Calculated properties

Cd₃Be₂Se₄Te in No. 44; HSE06; computed direct gap Eg,dir: 1.588 eV
KInSe in No. 63; PET-MAD-S 1.6 (machine-learned potential); modulus of rigidity (Hill average): 14.94 GPa; Hill-averaged Young's modulus: 37.81 GPa; Hill-averaged Poisson ratio: 0.266; polycrystalline longitudinal sound velocity: 3.381 km s⁻¹; vt (polycrystal): 1.910 km s⁻¹; Debye temperature from elastic constants: 200.3 K
VMnCo₆ in No. 187; r2SCAN; lowest Γ-point phonon frequency excluding acoustic modes (imaginary reported as negative): 163.8 cm⁻¹
V₂Sn₂S₇Se in No. 156, on the lattice of Nb2Sn2S7Se; r2SCAN+rVV10; magnetic moment per atom: 0.17 Bohr magnetons per atom
ordered GaP₀.₆As₀.₄ in No. 5, -2% biaxial strain in the (010) plane; PBEsol; directionally averaged hole effective mass (harmonic mean): 0.169 mₑ; strain energy: 7.448 meV atom⁻¹; average in-plane stress (σxx + σyy)/2 (tensile > 0): -2.795 GPa
La₂ScSn₂ in No. 71; r2SCAN; computed energy gap: 0.00 eV
ordered Mn₈Si₀.₅Ge₀.₅ in No. 12; r2SCAN-L; computed energy gap: 0.00 eV
BaLa₄Y₄ in No. 139; PBEsol (remark: doubtful); average distance from each atom to its closest neighbor: 3.547 Å